First-principles data

crystal	symmetry	functional	result
triclinic Li₂CaMnCl₈	P1̄	r2SCAN+U+rVV10	magnetic moment per atom 0.2 μ_B/atom
monoclinic Th₂Te₃O₁₁	P2₁/c	r2SCAN meta-GGA	electron effective mass me* at 3° from a 1.1 m₀; me* along b 1.8 m₀; effective mass of electrons at an angle of 3° to the normal of the ab plane 8.0 m₀